First-principles data

YLiTe<sub>2</sub> [I4<sub>1</sub>/amd, no. 141] by HSE06 -> calculated least direct gap 1.55 eV
Eu2VI6 [R-3] by PBE -> calculated band gap 0.64 eV
Co<sub>2</sub>Na<sub>2</sub>K<sub>3</sub>F<sub>12</sub> [Cm, no. 8] by r2SCAN+U -> density 3.09 g/cm³, energy above competing phases 19 meV/atom
FeScH<sub>4</sub> [P4/mmm, no. 123] by r2SCAN -> density 3.92 g/cm³, energy above competing phases 96 meV/atom, cohesive energy 3.31 eV/atom, states at Fermi level 0.04 per eV per atom
CoRbO<sub>2</sub> [C2/c, no. 15] by r2SCAN+U -> density 4.20 g/cm³; vs measured: CoRbO2 (orthorhombic, Pbca): density 4.46 g/cm³ (powder, directly measured, not X-ray density)
ZnLi<sub>2</sub>B<sub>2</sub>O<sub>5</sub> [P1, no. 1] by HSE06 -> calculated least direct gap 6.23 eV, density 3.05 g/cm³, energy above competing phases 17 meV/atom
SnCdLa [P6<sub>3</sub>/mmc, no. 194] by r2SCAN -> volume 28.0 Å³/atom
MoCoSi [Cmcm] by r2SCAN -> energy of formation -0.42 eV/atom
Ga<sub>2</sub>SO<sub>4</sub>F<sub>4</sub> [I222, no. 23] by r2SCAN0 -> energy of formation -2.25 eV/atom
Ta2Mo2Fe3 [P6/mmm] by r2SCAN -> net moment 0.00 μB/atom
Cs2AuSn [P-4m2] by HSE06 -> calculated band gap 1.44 eV
Pt<sub>3</sub>Ti<sub>2</sub>Zr<sub>3</sub> [P6<sub>3</sub>/mcm, no. 193] by r2SCAN -> volume 18.4 Å³/atom
AlIr<sub>2</sub>Gd<sub>6</sub> [Immm, no. 71] by r2SCAN -> largest atomic moment 7.21 μB, magnetisation 0.00 T, size of the spin polarisation at Fermi level 0.0 %, lead of parallel spins over the best other order -6 meV per magnetic atom
BeRh<sub>2</sub>Nb [P4/mmm, no. 123] by r2SCAN -> energy of formation -0.56 eV/atom
Eu2Co6Be9Si2 [R-3m] by PBE -> net moment 0.00 μB/atom
Co<sub>2</sub>Na<sub>7</sub>RbO<sub>6</sub> [C2/m, no. 12] by PBE -> largest atomic moment 2.16 μB, magnetisation 0.00 T, lead of parallel spins over the best other order -12 meV per magnetic atom
Pt<sub>3</sub>Mn<sub>2</sub>TaSb<sub>3</sub> [Imm2, no. 44] by r2SCAN -> density 11.21 g/cm³, energy above competing phases 18 meV/atom, cohesive energy 4.91 eV/atom
ferrous oxide (FeO) [C2/c, no. 15] by r2SCAN+U -> spin polarisation of a current along its best direction 0.0 %, largest altermagnetic splitting 0.00 eV, mean altermagnetic splitting 0.000 eV, lead of the best altermagnetic order over the best other -18.6 meV per magnetic atom
Pt<sub>2</sub>NiAgO<sub>6</sub> [Immm, no. 71] by r2SCAN+U -> energy of formation -0.69 eV/atom
LiNaN<sub>2</sub> [P6<sub>3</sub>/mmc, no. 194] by r2SCAN -> net moment 0.00 μB/atom
MnKHO [I2<sub>1</sub>2<sub>1</sub>2<sub>1</sub>, no. 24] by r2SCAN+rVV10 -> density 3.03 g/cm³, energy above competing phases 28 meV/atom, cohesive energy 3.48 eV/atom
Mn ferrite (MnFe<sub>2</sub>O<sub>4</sub>) [I2<sub>1</sub>2<sub>1</sub>2<sub>1</sub>, no. 24] by r2SCAN+U -> energy of formation -1.77 eV/atom; vs measured: MnFe2O4 (cubic, Fd-3m): formation enthalpy -1228.8 kJ/mol, or -1.8194 eV/atom (298 K)
CeRhPt2 [P3121] by r2SCAN -> density 15.17 g/cm³, energy above competing phases 16 meV/atom, cohesive energy 6.11 eV/atom, states at Fermi level 0.80 per eV per atom
magnesium dihydroxide (Mg(OH)<sub>2</sub>) [Cm, no. 8] by vdW-DF-cx -> net moment 0.00 μB/atom
TlAuI2 [Pnnm] by HSE06 -> calculated band gap 3.31 eV
Al<sub>3</sub>Be<sub>28</sub>C<sub>14</sub>N<sub>3</sub> [Imm2, no. 44] by r2SCAN -> net moment 0.00 μB/atom
manganese bicarbonate (Mn(HCO<sub>3</sub>)<sub>2</sub>) [Pbca, no. 61] by PBEsol+DMFT at 600 K, paramagnetic -> largest instantaneous local moment along one axis by DMFT 4.87 μB, paramagnet's largest lasting local moment along one axis by DMFT 4.9 μB, gap of the paramagnet by DMFT 4.7 eV
ScYF<sub>6</sub> [Fm-3m, no. 225] by r2SCAN -> density 2.79 g/cm³, energy above competing phases 53 meV/atom, cohesive energy 6.00 eV/atom
CsKPtP2 [Pmma] by HSE06 -> calculated least direct gap 1.47 eV
TlNbO4 [I41md] by r2SCAN+rVV10 -> density 7.74 g/cm³, energy above competing phases 94 meV/atom, cohesive energy 5.42 eV/atom
Mn<sub>3</sub>AsSe<sub>2</sub> [Immm, no. 71] by r2SCAN (remark: the magnetic order is undecided) -> largest atomic moment 4.28 μB, magnetisation 0.00 T, size of the spin polarisation at Fermi level 0.0 %, lead of parallel spins over the best other order -4 meV per magnetic atom
Zn<sub>8</sub>ClO<sub>49</sub>N<sub>15</sub> [R3, no. 146] by r2SCAN+rVV10 -> shear modulus 11 GPa, Young's modulus 28 GPa